Calculated properties

Formula & Symmetry & Case & Method & Remark & Result \\
\hline
CaF2 & Fm-3m & interstitial C & HSE06 & - & minimum C–F interatomic distance in charge state +2 1.42 Å; minimum C–F interatomic distance in charge state +1 1.47 Å; minimum C–F interatomic distance in charge state 0 1.39 Å; minimum C–F interatomic distance in charge state -1 1.53 Å; minimum C–Ca interatomic distance in charge state -2 2.26 Å; minimum C–Ca interatomic distance in charge state -3 2.14 Å \\
α-AlF₃ & R3̄c & Cᵢ & DD-RSH-CAM & the guest may have taken a host atom's site & minimum C–F interatomic distance in charge state +4 1.28 Å \\